Relaxed structures from a DFT study of Ag on Co's site in Co (Fm-3m)

They can include metastable forms and reference structures, such as a clean host or a free molecule. Learned potentials proposed many of the starting structures, and made any amorphous part.

A periodic cell (AgCo107, net moment 181.2 μB), relaxed in RPBE:
108
Lattice="0 -10.6665 0 -10.6665 0 0 0 0 -10.6665" pbc="T T T"
Co -5.333 -8.889 -10.662
Co 0 -3.555 -10.662
Co -5.333 -10.662 -8.889
Co -7.125 -8.889 -8.889
Co -3.542 -8.889 -8.889
Ag 0 -8.889 -8.889
Co -5.333 -7.115 -8.889
Co -8.825 -7.047 -8.889
Co -1.841 -7.047 -8.889
Co -7.101 -5.323 -8.889
Co -3.566 -5.323 -8.889
Co 0 -5.347 -8.889
Co -8.893 -3.555 -8.889
Co -5.333 -3.555 -8.889
Co -1.774 -3.555 -8.889
Co -7.101 -1.788 -8.889
Co -3.566 -1.788 -8.889
Co 0 -1.764 -8.889
Co -8.825 -0.064 -8.889
Co -1.841 -0.064 -8.889
Co -5.333 -8.889 -7.115
Co -7.1 -7.102 -7.102
Co -3.567 -7.102 -7.102
Co -8.88 -5.322 -7.102
Co -5.333 -5.328 -7.108
Co -1.787 -5.322 -7.102
Co -7.106 -3.555 -7.108
Co -3.561 -3.555 -7.108
Co 0 -3.555 -7.115
Co -8.88 -1.789 -7.102
Co -5.333 -1.783 -7.108
Co -1.787 -1.789 -7.102
Co -7.1 -0.009 -7.102
Co -3.567 -0.009 -7.102
Co -8.825 -8.889 -7.047
Co -1.841 -8.889 -7.047
Co 0 -7.047 -7.047
Co 0 -0.064 -7.047
Co -7.101 -8.889 -5.323
Co -3.566 -8.889 -5.323
Co 0 -8.889 -5.347
Co -8.88 -7.102 -5.322
Co -5.333 -7.108 -5.328
Co -1.787 -7.102 -5.322
Co -7.107 -5.33 -5.33
Co -3.559 -5.33 -5.33
Co 0 -5.323 -5.323
Co -8.885 -3.555 -5.328
Co -5.333 -3.555 -5.333
Co -1.781 -3.555 -5.328
Co -7.107 -1.781 -5.33
Co -3.559 -1.781 -5.33
Co 0 -1.788 -5.323
Co -8.88 -0.009 -5.322
Co -5.333 -0.003 -5.328
Co -1.787 -0.009 -5.322
Co 0 -10.662 -3.555
Co -8.893 -8.889 -3.555
Co -5.333 -8.889 -3.555
Co -1.774 -8.889 -3.555
Co -7.106 -7.108 -3.555
Co -3.561 -7.108 -3.555
Co 0 -7.115 -3.555
Co -8.885 -5.328 -3.555
Co -5.333 -5.333 -3.555
Co -1.781 -5.328 -3.555
Co -7.111 -3.555 -3.555
Co -3.556 -3.555 -3.555
Co 0 -3.555 -3.555
Co -8.885 -1.783 -3.555
Co -5.333 -1.778 -3.555
Co -1.781 -1.783 -3.555
Co -7.106 -0.003 -3.555
Co -3.561 -0.003 -3.555
Co -7.101 -8.889 -1.788
Co -3.566 -8.889 -1.788
Co 0 -8.889 -1.764
Co -8.88 -7.102 -1.789
Co -5.333 -7.108 -1.783
Co -1.787 -7.102 -1.789
Co -7.107 -5.33 -1.781
Co -3.559 -5.33 -1.781
Co 0 -5.323 -1.788
Co -8.885 -3.555 -1.783
Co -5.333 -3.555 -1.778
Co -1.781 -3.555 -1.783
Co -7.107 -1.781 -1.781
Co -3.559 -1.781 -1.781
Co 0 -1.788 -1.788
Co -8.88 -0.009 -1.789
Co -5.333 -0.003 -1.783
Co -1.787 -0.009 -1.789
Co -8.825 -8.889 -0.064
Co -1.841 -8.889 -0.064
Co 0 -7.047 -0.064
Co 0 -0.064 -0.064
Co -7.1 -7.102 -0.009
Co -3.567 -7.102 -0.009
Co -8.88 -5.322 -0.009
Co -5.333 -5.328 -0.003
Co -1.787 -5.322 -0.009
Co -7.106 -3.555 -0.003
Co -3.561 -3.555 -0.003
Co -8.88 -1.789 -0.009
Co -5.333 -1.783 -0.003
Co -1.787 -1.789 -0.009
Co -7.1 -0.009 -0.009
Co -3.567 -0.009 -0.009

A periodic cell (AgCo107, net moment 172.2 μB), relaxed in PBEsol:
108
Lattice="0 -10.3999 0 -10.3999 0 0 0 0 -10.3999" pbc="T T T"
Co -5.2 -8.667 -10.397
Co 0 -3.467 -10.397
Co -5.2 -10.397 -8.667
Co -6.944 -8.667 -8.667
Co -3.456 -8.667 -8.667
Ag 0 -8.667 -8.667
Co -8.608 -6.875 -8.667
Co -5.2 -6.937 -8.667
Co -1.792 -6.875 -8.667
Co -6.923 -5.19 -8.667
Co -3.477 -5.19 -8.667
Co 0 -5.211 -8.667
Co -8.67 -3.467 -8.667
Co -5.2 -3.467 -8.667
Co -1.73 -3.467 -8.667
Co -6.923 -1.743 -8.667
Co -3.477 -1.743 -8.667
Co 0 -1.722 -8.667
Co -8.608 -0.059 -8.667
Co -1.792 -0.059 -8.667
Co -8.608 -8.667 -6.875
Co -5.2 -8.667 -6.937
Co -1.792 -8.667 -6.875
Co -6.922 -6.926 -6.926
Co -3.478 -6.926 -6.926
Co 0 -6.875 -6.875
Co -8.659 -5.189 -6.926
Co -5.2 -5.195 -6.931
Co -1.741 -5.189 -6.926
Co -6.929 -3.467 -6.931
Co -3.471 -3.467 -6.931
Co 0 -3.467 -6.937
Co -8.659 -1.744 -6.926
Co -5.2 -1.738 -6.931
Co -1.741 -1.744 -6.926
Co 0 -0.059 -6.875
Co -6.922 -0.007 -6.926
Co -3.478 -0.007 -6.926
Co -6.923 -8.667 -5.19
Co -3.477 -8.667 -5.19
Co 0 -8.667 -5.211
Co -8.659 -6.926 -5.189
Co -5.2 -6.931 -5.195
Co -1.741 -6.926 -5.189
Co -6.93 -5.197 -5.197
Co -3.47 -5.197 -5.197
Co 0 -5.19 -5.19
Co -8.664 -3.467 -5.195
Co -5.2 -3.467 -5.201
Co -1.736 -3.467 -5.195
Co -6.93 -1.737 -5.197
Co -3.47 -1.737 -5.197
Co 0 -1.743 -5.19
Co -8.659 -0.007 -5.189
Co -5.2 -0.003 -5.195
Co -1.741 -0.007 -5.189
Co 0 -10.397 -3.467
Co -8.67 -8.667 -3.467
Co -5.2 -8.667 -3.467
Co -1.73 -8.667 -3.467
Co -6.929 -6.931 -3.467
Co -3.471 -6.931 -3.467
Co 0 -6.937 -3.467
Co -8.664 -5.195 -3.467
Co -5.2 -5.201 -3.467
Co -1.736 -5.195 -3.467
Co -6.934 -3.467 -3.467
Co -3.466 -3.467 -3.467
Co 0 -3.467 -3.467
Co -8.664 -1.738 -3.467
Co -5.2 -1.732 -3.467
Co -1.736 -1.738 -3.467
Co -6.929 -0.003 -3.467
Co -3.471 -0.003 -3.467
Co -6.923 -8.667 -1.743
Co -3.477 -8.667 -1.743
Co 0 -8.667 -1.722
Co -8.659 -6.926 -1.744
Co -5.2 -6.931 -1.738
Co -1.741 -6.926 -1.744
Co -6.93 -5.197 -1.737
Co -3.47 -5.197 -1.737
Co 0 -5.19 -1.743
Co -8.664 -3.467 -1.738
Co -5.2 -3.467 -1.732
Co -1.736 -3.467 -1.738
Co -6.93 -1.737 -1.737
Co -3.47 -1.737 -1.737
Co 0 -1.743 -1.743
Co -8.659 -0.007 -1.744
Co -5.2 -0.003 -1.738
Co -1.741 -0.007 -1.744
Co -8.608 -8.667 -0.059
Co -1.792 -8.667 -0.059
Co 0 -6.875 -0.059
Co 0 -0.059 -0.059
Co -6.922 -6.926 -0.007
Co -3.478 -6.926 -0.007
Co -8.659 -5.189 -0.007
Co -5.2 -5.195 -0.003
Co -1.741 -5.189 -0.007
Co -6.929 -3.467 -0.003
Co -3.471 -3.467 -0.003
Co -8.659 -1.744 -0.007
Co -5.2 -1.738 -0.003
Co -1.741 -1.744 -0.007
Co -6.922 -0.007 -0.007
Co -3.478 -0.007 -0.007
